Simulation summary

clean Ge(001)-2×1, reaction NH3(g) → NH2* + H* (dissociative adsorption) at neighbouring atoms of two dimers in one row (bare Ge and bare Ge), 2.56 nm² cell
functional: transition-state theory on rev-vdW-DF2//r2SCAN+rVV10
remark: r2SCAN+rVV10 missed its lab check on barriers
log10 of the rate of crossing the barrier in s⁻¹ (from the gas at 1 Torr, per free site, 300 °C): 0.1
log10 of the rate of crossing the barrier in s⁻¹ (from the gas at 1 Torr, per free site, 400 °C): 0.4
log10 of the rate of crossing the barrier in s⁻¹ (from the gas at 1 Torr, per free site, 500 °C): 0.6
log10 of the rate constant of crossing the barrier in s⁻¹ (from the adsorbed state, 300 °C): 2.6
log10 of the rate constant of crossing the barrier in s⁻¹ (from the adsorbed state, 400 °C): 4.0
log10 of the rate constant of crossing the barrier in s⁻¹ (from the adsorbed state, 500 °C): 5.0

zinc-blende SiC, zirconium dopant on a silicon site, neutral, 1e20 defects/cm³
functional: r2SCAN + T-matrix and Boltzmann transport
remark: this method missed its lab check; may not be converged in the phonon mesh
reduction of the lattice thermal conductivity at 300 K: 58 %
added thermal resistivity at 300 K: 2.8 m K/kW

gas-phase reaction SnMe(NH2)3 → SnMe(NH2)2 + NH2
functional: PBE0-D3(BJ)
Sn-N distance to the leaving ligand in the reactant: 2.032 Å
total Wiberg-Mayer bond order to the leaving ligand: 0.81
relaxed force constant of the bond that breaks: 256 N/m
Bader charge on the leaving ligand in the reactant: -0.56 e
electronic dissociation energy to unrelaxed fragments: 327 kJ/mol

gaseous Se(NH2)2, name: diamidoselenium
functional: CCSD(T)//ωB97X-D3(BJ)
remark: not checked against measurements; the ion is at best metastable; a dipole-bound anion wouldn't show in this basis
adiabatic electron affinity: -0.23 eV